DFT results

crystal  space group  system  method  remark  result  experiment
β-moly disilicide  P6₂22  Ge(Mo), 1/9 substitution  HSE06  -  computed E_LUMO − E_HOMO 0.000 eV  -
β-NOTa  -  Cu(Ta), 1/8 substitution  PBEsol  -  computed widest band gap in the vicinity of the Fermi level 1.291 eV; computed E_LUMO − E_HOMO 0.000 eV  undoped NOTa (P21/c): band gap = 2.5 eV (approximate value)
C₅Ta₄Ti(010) slab  Immm  d_slab = 4.4 Å  r²SCAN  -  average nearest-neighbor distance 2.134 Å; slab thickness between the outermost nuclei 2.306 Å; minimum nearest-neighbour distance 2.109 Å  -
MoReS₄  Pm  -  PET-OMat-S+D3(BJ) (machine-learned potential)  without LO-TO splitting  highest optical phonon frequency at Γ 427 cm⁻¹  -